DFT results

Task: estimate the LDA result for an orthorhombic ordered In<sub>0.5</sub>Ga<sub>0.5</sub>As(110) slab (Amm2, no. 38) (8.7 Å film) (remark: doubtful: it includes the strain energy of another functional's geometry).
Answer: surface energy 0.53 J/m2